the first intermediate in the aqueous cleavage of the Si-N bond of Si(NHSiH3)(NH2)2-NHSiH3 (a cluster model of silicon nitride) by F⁻ with NH4⁺, 3 further explicit waters, etchant at 1 mol/L, its parts already together, associative path; at this point: adduct
functional: B3LYP-D4/C-PCM
length of the Si–N bond to the leaving group: 1.751 angstrom
new Si–F bond length: 1.884 angstrom
angle between the newly formed bond and the leaving-group bond: 85 deg

the third intermediate in the aqueous cleavage of the Si-N bond of Si(NH2)3-NH2 (a cluster model of silicon nitride) by H3PO4, 4 further explicit waters, etchant at 1 mol/L, associative path; at this point: adduct
functional: B3LYP-D4/C-PCM
length of the Si–N bond to the leaving group: 1.857 angstrom
new Si–O bond length: 1.637 angstrom
angle between the newly formed bond and the leaving-group bond: 112 deg

second transition state in the aqueous cleavage of the Si-N bond of SiF3-N(SiH3)2 (a cluster model of silicon nitride) by H2O2 (keeping its O-O bond), 3 further explicit waters, etchant at 1 mol/L, associative path; at this point: H transfer
functional: B3LYP-D4/C-PCM
length of the Si–N bond to the leaving group: 1.720 angstrom
magnitude of the imaginary vibrational frequency: 64 cm⁻¹

the fourth transition state in the aqueous cleavage of the Si-N bond of Si(NH2)3-NHBH2 (a cluster model of SiBN) by water (helped by H3PO4), 3 further explicit waters, etchant at 1 mol/L, associative path; at this point: Si-O forms and H transfer
functional: B3LYP-D4/C-PCM
length of the Si–N bond to the leaving group: 1.736 angstrom
magnitude of the imaginary vibrational frequency: 106 cm⁻¹
r(Si–O, forming): 2.899 angstrom
angle of the bond being formed to the leaving-group bond: 168 deg

second intermediate in the aqueous cleavage of the Si-N bond of SiF3-NHSiH3 (a cluster model of silicon nitride) by F⁻, 4 further explicit waters, etchant at 1 mol/L, associative path; at this point: adduct
functional: B3LYP-D4/C-PCM
length of the Si–N bond to the leaving group: 1.817 angstrom
new Si–O bond length: 1.939 angstrom
angle between the newly formed bond and the leaving-group bond: 90 deg

first transition state in the aqueous cleavage of the Si-N bond of Si(OSiH3)3-NHSiH3 (a cluster model of silicon oxynitride) by H2F3⁻, 3 further explicit waters, etchant at 1 mol/L, associative path; at this point: Si-F forms and 2 H transfers
functional: B3LYP-D4/C-PCM
length of the Si–N bond to the leaving group: 1.700 angstrom
magnitude of the imaginary vibrational frequency: 113 cm⁻¹
r(Si–F, forming): 2.339 angstrom
angle of the bond being formed to the leaving-group bond: 81 deg

the first transition state in the aqueous cleavage of the Si-N bond of SiCl(OH)2-NHSiH3 (a cluster model of nitride with leftover Cl) by F⁻ with NH4⁺, 3 further explicit waters, etchant at 1 mol/L, its parts already together, associative path; at this point: Si-F forms
functional: B3LYP-D4/C-PCM
length of the Si–N bond to the leaving group: 1.705 angstrom
magnitude of the imaginary vibrational frequency: 126 cm⁻¹
r(Si–F, forming): 2.399 angstrom
angle of the bond being formed to the leaving-group bond: 79 deg

fourth intermediate in the aqueous cleavage of the Si-N bond of Si(NH2)2(OH)-N(SiH3)2 (a cluster model of silicon nitride) by HF with H3PO4, 3 further explicit waters, etchant at 1 mol/L, its parts already together, associative path; at this point: adduct
functional: B3LYP-D4/C-PCM
length of the Si–N bond to the leaving group: 1.738 angstrom
new Si–F bond length: 1.640 angstrom
angle between the newly formed bond and the leaving-group bond: 115 deg

the first intermediate in the aqueous cleavage of the Si-N bond of Si(NH2)2(OH)-NHSiH3 (a cluster model of silicon nitride) by F⁻, 2 further explicit waters, etchant at 1 mol/L, associative path; at this point: adduct
functional: B3LYP-D4/C-PCM
length of the Si–N bond to the leaving group: 1.754 angstrom
new Si–F bond length: 1.785 angstrom
angle between the newly formed bond and the leaving-group bond: 87 deg

first TS for cleaving the Si-N bond of a SiH(OH)2-NHSiH3 silicon nitride cluster with HF in the presence of HCl, in aqueous solution, 3 further explicit waters, etchant at 1 mol/L, its parts already together, associative path; at this point: Si-F forms and H transfer
functional: B3LYP-D4/C-PCM
length of the Si–N bond to the leaving group: 1.903 angstrom
magnitude of the imaginary vibrational frequency: 180 cm⁻¹
r(Si–F, forming): 2.349 angstrom
angle of the bond being formed to the leaving-group bond: 171 deg

second transition state of water-phase Si-N scission in the silicon nitride model Si(OH)2F-NHSiH3 by a HF/HCl etchant, 3 further explicit waters, etchant at 1 mol/L, its parts already together, associative path; at this point: Si-N breaks
functional: B3LYP-D4/C-PCM
length of the Si–N bond to the leaving group: 2.846 angstrom
magnitude of the imaginary vibrational frequency: 70 cm⁻¹

first transition state in the aqueous cleavage of the Si-N bond of Si(NHSiH3)(NH2)2-NH2 (a cluster model of silicon nitride) by HO2⁻ (keeping its O-O bond), 3 further explicit waters, etchant at 1 mol/L, associative path; at this point: Si-O forms
functional: B3LYP-D4/C-PCM
length of the Si–N bond to the leaving group: 1.748 angstrom
magnitude of the imaginary vibrational frequency: 129 cm⁻¹
r(Si–O, forming): 2.420 angstrom
angle of the bond being formed to the leaving-group bond: 78 deg

first transition state in the aqueous cleavage of the Si-N bond of Si(NHSiH3)2F-NHSiH3 (a cluster model of silicon nitride) by acetic acid, 3 further explicit waters, etchant at 1 mol/L, associative path; at this point: Si-O forms
functional: B3LYP-D4/C-PCM
length of the Si–N bond to the leaving group: 1.811 angstrom
magnitude of the imaginary vibrational frequency: 58 cm⁻¹
r(Si–O, forming): 2.642 angstrom
angle of the bond being formed to the leaving-group bond: 78 deg

first transition state of the Si-N bond-breaking wet-etch reaction between aqueous H3PO4 and Si(OH)3-NHSi(NH2)3 (SiN_x cluster model), 3 further explicit waters, etchant at 1 mol/L, associative path; at this point: Si-O forms
functional: B3LYP-D4/C-PCM
length of the Si–N bond to the leaving group: 1.842 angstrom
magnitude of the imaginary vibrational frequency: 147 cm⁻¹
r(Si–O, forming): 2.230 angstrom
angle of the bond being formed to the leaving-group bond: 79 deg

third transition state for F⁻ attack on the Si-N bond of SiF3-N(SiH3)2, a cluster model of Si3N4, in aqueous solution, 6 further explicit waters, etchant at 1 mol/L, associative path; at this point: 2 H transfers
functional: B3LYP-D4/C-PCM
length of the Si–N bond to the leaving group: 1.946 angstrom
magnitude of the imaginary vibrational frequency: 967 cm⁻¹

protonolysis reaction Si(CH3)4(g) + N2H4(g) → Si(CH3)3(NHNH2)(g) + CH4(g)
functional: ωB97X-D3(BJ)
Si-N distance (new bond, first product): 1.74 angstrom
first-product Mayer bond order for the newly created Si–N bond: 1.11
Hirshfeld partial charge on the Si atom of the first product: 0.41 e
newly formed H–C bond distance in product 2: 1.10 angstrom
Mayer's bond order for the new hydrogen-carbon bond in the second-listed product: 1.00